r²SCAN+U predicts that the orthorhombic bismuth ferrite (110) surface (outermost layer Bi, subsurface a half-occupied layer of O, O and O) has a shift of the outer Bi atoms toward the vacuum, relative to the slab midplane of -0.01 Å.
r2SCAN predicts that the β-B₃Ba₃O₉Y (101̄1) surface (outermost layer a half-occupied layer of YO₂, subsurface 2 O) has a shift of the outer Y atoms toward the vacuum, relative to the slab midplane of -0.04 Å.
r2SCAN gives the wurtzite gallium phosphide (213̄0) surface (space group P6₃mc) (outermost layer GaP, subsurface GaP) a shift of the outer Ga atoms toward the vacuum, relative to the slab midplane of -0.48 Å and a shift of the outer P atoms toward the vacuum, relative to the slab midplane of 0.16 Å.
r2SCAN predicts that the AgO₃Ru (011̄2) surface (space group R3̄) (outermost layer O, subsurface O) has a shift of the outer O atoms toward the vacuum, relative to the slab midplane of -0.26 Å.
r2SCAN predicts that the (10-10) surface of CrNb4S8 (space group P63/mmc) (ending in half a plane of Nb over 2 S, 2 S, CrNb2, 2 S, 2 S, 2 Nb and 2 S) has a shift of the outer Nb atoms toward the vacuum, relative to the slab midplane of -0.26 Å.
r2SCAN predicts that the Er₂InPd₂ (201) surface (space group P4/mbm) (outermost layer Pd, subsurface Er) has a shift of the outer Pd atoms toward the vacuum, relative to the slab midplane of -0.19 Å.
r2SCAN gives the Nb₄Pt₃Rh (001) surface (space group C2/m) (outermost layer a half-occupied layer of Pt, subsurface Nb, Pt, Nb and Rh) a shift of the outer Pt atoms toward the vacuum, relative to the slab midplane of -0.18 Å.
r²SCAN+rVV10 gives a (011) slab of HgCN₂ (mercury(II) cyanamide) (space group P2₁/c) (outermost layer Hg, subsurface N, C and N) a shift of the outer Hg atoms toward the vacuum, relative to the slab midplane of -0.81 Å.